Computed values

Q: What does r2SCAN+rVV10 give for a C atom (in C2H6In; bonded to 3 H and In; one of 2 alike) of the adsorbed product of the step O-H* + InMe3 → O-InMe2* + CH4 on α-quartz SiO2(10-10) with 7.6 vicinal silanols per nm² (coverage 0.76 per nm²) (remark: the product may have lower forms)?
A: The bonded C–H distance is 1.09 Å, the bonded C–In distance is 2.14 Å and the perpendicular height above the outermost heavy atom of the adsorbate-free substrate is 2.1 Å.

Q: What does r2SCAN+rVV10 give for a C atom (bonded to 3 H and C) of intact adsorbed acetic acid on Al2O3(1-102) (α phase, clean surface) (surface concentration Γ = 0.82 nm⁻²) (remark: at best metastable, as a reacted form is lower)?
A: The bonded C–H distance is 1.09 Å, the carbon–carbon bond length is 1.50 Å and the perpendicular height above the outermost heavy atom of the adsorbate-free substrate is 2.6 Å.

Q: What does r2SCAN+rVV10 give for a C atom (in C12H33HfN4; bonded to 3 H and C; one of 4 alike) of reacted Hf(NEtMe)4 (turned into C12H33HfN4 (with H from the slab, on Hf and O)) on hydroxylated monoclinic HfO2(-111), with 2.3 terminal OH, 2.3 bridging OH and 2.3 H2O per nm² (coverage 0.76 per nm²) (remark: other products may be lower)?
A: The bonded C–H distance is 1.09 Å, the carbon–carbon bond length is 1.52 Å and the perpendicular height above the outermost heavy atom of the adsorbate-free substrate is 4.8 Å.

Q: What does r2SCAN+rVV10 give for a C atom (bonded to H, 2 C and Hf; one of 5 alike) of intact adsorbed HfCp(NMe2)3 on (111)-oriented bixbyite In2O3 with a bare surface (surface concentration Γ = 0.56 nm⁻²) (remark: at best metastable, as a reacted form is lower)?
A: The bonded C–H distance is 1.08 Å, the shortest C–C bond length is 1.40 Å, the longest C-C bond distance is 1.41 Å, the bonded C–Hf distance is 2.60 Å and the perpendicular height above the outermost heavy atom of the adsorbate-free substrate is 4.4 Å.

Q: What does r2SCAN+rVV10 give for a C atom (bonded to 3 H and Al, and to Ta of the surface) of intact adsorbed AlMe2(OiPr) on TaN(100) (cubic, clean, distorted) (surface concentration Γ = 0.65 nm⁻²) (remark: the thin slab distorts; the surface is metastable, as it has a lower form)?
A: The bonded C–H distance is 1.10 Å, the bonded C–Al distance is 2.02 Å, the carbon–tantalum bond distance to the surface is 2.59 Å and the perpendicular height above the outermost heavy atom of the adsorbate-free substrate is 2.0 Å.

Task: estimate the r2SCAN+rVV10 result for a C atom (in C2H6Ga; bonded to 3 H and Ga; one of 2 alike) of the adsorbed product of the step O-H* + GaMe3 → O-GaMe2* + CH4 on hydroxylated monoclinic ZrO2(-111), with 2.3 terminal OH, 2.3 bridging OH and 2.3 H2O per nm² (coverage 0.75 per nm²) (remark: the product may have lower forms).
Answer: bonded C–H distance 1.09 Å, bonded C–Ga distance 1.95 Å and perpendicular height above the outermost heavy atom of the adsorbate-free substrate 1.6 Å

Q: What does r2SCAN+rVV10 give for a C atom (bonded to H, 2 C and Mo, and to Mo of the surface; one of 2 alike) of intact adsorbed Mo(C6H6)2 on bare Mo(110) slab (surface concentration Γ = 0.89 nm⁻²) (remark: partly dissociated, with a bond stretched by over 18%)?
A: The bonded C–H distance is 1.09 Å, the shortest C–C bond length is 1.45 Å, the longest C-C bond distance is 1.50 Å, the bonded C–Mo distance is 2.34 Å, the carbon–molybdenum bond distance to the surface is 2.52 Å and the perpendicular height above the outermost heavy atom of the adsorbate-free substrate is 2.6 Å.

Task: estimate the r2SCAN+rVV10 result for a C atom (bonded to H and 2 C; one of 5 alike) of intact adsorbed (benzene)(1,3-cyclohexadiene)ruthenium on Ru(0001)-(2×2) with 0.25 ML of O in hcp sites (surface concentration Γ = 0.99 nm⁻²) (remark: partly dissociated, with a bond stretched by over 18%; at best metastable, as a reacted form is lower).
Answer: bonded C–H distance 1.08 Å, shortest C–C bond length 1.39 Å, longest C-C bond distance 1.40 Å and perpendicular height above the outermost heavy atom of the adsorbate-free substrate 2.5 Å

Task: estimate the r2SCAN+rVV10 result for a C atom (bonded to 2 H, O and C) of intact adsorbed EtOH on chlorinated rutile TiO2(110), with 2.6 terminal Cl and 2.6 bridging Cl per nm² (surface concentration Γ = 0.87 nm⁻²).
Answer: bonded C–H distance 1.09 Å, bonded C–O distance 1.45 Å, carbon–carbon bond length 1.51 Å and perpendicular height above the outermost heavy atom of the adsorbate-free substrate 0.5 Å

Q: What does r2SCAN+rVV10 give for a C atom (in CH3; bonded to 3 H, and to Ir of the surface) of the adsorbed product of the step OMe* → O* + CH3* (earlier: OMe is adsorbed alone) on bare Ir(111) slab (surface concentration Γ = 0.98 nm⁻²) (remark: the product may have lower forms)?
A: The bonded C–H distance is 1.09 Å, the carbon–iridium bond distance to the surface is 2.11 Å and the perpendicular height above the outermost heavy atom of the adsorbate-free substrate is 2.2 Å.

Task: estimate the r2SCAN+rVV10 result for a C atom (bonded to H and 2 C, and to Si of the surface) of intact adsorbed HfCp(NMe2)3 on bare β-Si3N4(0001) (coverage 0.67 per nm²) (remark: the surface is metastable, as it has a lower form; partly dissociated, with a bond stretched by over 18%; at best metastable, as a reacted form is lower).
Answer: bonded C–H distance 1.10 Å, carbon–carbon bond length 1.48 Å, carbon–silicon bond distance to the surface 1.92 Å and perpendicular height above the outermost heavy atom of the adsorbate-free substrate 1.3 Å

Task: estimate the r2SCAN+rVV10 result for a C atom (in C4H10AlO; bonded to H, O and 2 C) of the adsorbed product of the step AlMe2(OiPr) → AlMe(OiPr)* + Me* on bare W(110) (coverage 0.88 per nm²) (remark: the product may have lower forms).
Answer: bonded C–H distance 1.11 Å, bonded C–O distance 1.44 Å, carbon–carbon bond length 1.51 Å and perpendicular height above the outermost heavy atom of the adsorbate-free substrate 3.0 Å

Q: What does r2SCAN+rVV10 give for a C atom (bonded to H and 2 C, and to Al of the surface) of intact adsorbed CoCp(CO)2 on bare Al(111) slab (surface concentration Γ = 0.91 nm⁻²) (remark: partly dissociated, with a bond stretched by over 18%)?
A: The bonded C–H distance is 1.09 Å, the shortest C–C bond length is 1.46 Å, the longest C-C bond distance is 1.48 Å, the carbon–aluminum bond distance to the surface is 2.09 Å and the perpendicular height above the outermost heavy atom of the adsorbate-free substrate is 2.5 Å.

Task: estimate the r2SCAN+rVV10 result for a C atom (in CH3; bonded to 3 H, and to Ge of the surface) of the adsorbed product of the step InMe3 → InMe2* + Me* on bare Ge(100), with buckled dimers (p(2×2)) (coverage 0.78 per nm²) (remark: the product may have lower forms).
Answer: bonded C–H distance 1.09 Å, carbon–germanium bond distance to the surface 1.97 Å and perpendicular height above the outermost heavy atom of the adsorbate-free substrate 1.4 Å

Q: What does r2SCAN+rVV10 give for a C atom (in a molecule with no bond to the surface; bonded to 3 H and C; one of 2 alike) of intact adsorbed acetone on Si(100)-(2×1) with every dimer capped by one OH and one H, the OH groups aligned on one side of the row (surface concentration Γ = 0.85 nm⁻²) (remark: the surface is metastable, as it has a lower form; at best metastable, as a reacted form is lower)?
A: The bonded C–H distance is 1.09 Å, the carbon–carbon bond length is 1.49 Å and the perpendicular height above the outermost heavy atom of the adsorbate-free substrate is 2.4 Å.

Task: estimate the r2SCAN+rVV10 result for a C atom (bonded to 2 H and C, and to Ga of the surface) of intact adsorbed C2H4 on bare GaN(10-10) (coverage 1.01 per nm²).
Answer: bonded C–H distance 1.09 Å, carbon–carbon bond length 1.54 Å, carbon–gallium bond distance to the surface 1.98 Å and perpendicular height above the outermost heavy atom of the adsorbate-free substrate 2.0 Å

Task: estimate the r2SCAN+rVV10 result for a C atom (bonded to 2 H and C, and to Si of the surface) of intact adsorbed C2H4 on p(2×2) asymmetric-dimer phase of clean Si0.5Ge0.5(100) (surface concentration Γ = 0.82 nm⁻²) (remark: one random arrangement of the alloy).
Answer: bonded C–H distance 1.09 Å, carbon–carbon bond length 1.55 Å, carbon–silicon bond distance to the surface 1.94 Å and perpendicular height above the outermost heavy atom of the adsorbate-free substrate 1.4 Å

Q: What does r2SCAN+rVV10 give for a C atom (in C6H14N; bonded to H, N and 2 C; one of 2 alike) of the adsorbed product of the step SiH3(NiPr2) → SiH3* + NiPr2* on clean AlN(10-10) slab (surface concentration Γ = 1.08 nm⁻²) (remark: the product may have lower forms)?
A: The bonded C–H distance is 1.10 Å, the bonded C–N distance is 1.51 Å, the carbon–carbon bond length is 1.54 Å and the perpendicular height above the outermost heavy atom of the adsorbate-free substrate is 2.6 Å.

Task: estimate the r2SCAN+rVV10 result for a C atom (bonded to H, O and 2 C) of intact adsorbed iPrOH on hydroxyl-terminated hexagonal La2O3(0001) with a surface OH density of 10.0 nm⁻² (surface concentration Γ = 0.83 nm⁻²) (remark: one of several forms of this termination; the surface is metastable, as it has a lower form).
Answer: bonded C–H distance 1.10 Å, bonded C–O distance 1.42 Å, carbon–carbon bond length 1.52 Å and perpendicular height above the outermost heavy atom of the adsorbate-free substrate 2.0 Å

Task: estimate the r2SCAN+rVV10 result for a C atom (in C9H21O3Ti; bonded to H, O and 2 C; C-O 1.44 Å, C-C 1.51 to 1.52 Å; one of 2 alike) of the adsorbed product of the step O-H* + Ti(OiPr)4 → O-Ti(OiPr)3* + iPrOH on hydroxylated β-Ga2O3(010), with 5.8 terminal OH and 5.8 bridging OH per nm² (coverage 0.73 per nm²) (remark: the product may have lower forms).
Answer: bonded C–H distance 1.09 Å and perpendicular height above the outermost heavy atom of the adsorbate-free substrate 1.0 Å

Task: estimate the r2SCAN+rVV10 result for a C atom (in C5H5MgO3; bonded to H and 2 C; C-C 1.36 to 1.46 Å) of the adsorbed product of the step O-Mg(C5H5)* + O3 → O-Mg(C5H5O3)* (earlier: MgCp2 binds at O-H and loses Cp as CpH) on MgO(111) (hydroxylated, bridging OH: 13.1 nm⁻²) (surface concentration Γ = 1.09 nm⁻²) (remark: the product may have lower forms).
Answer: bonded C–H distance 1.09 Å and perpendicular height above the outermost heavy atom of the adsorbate-free substrate 3.3 Å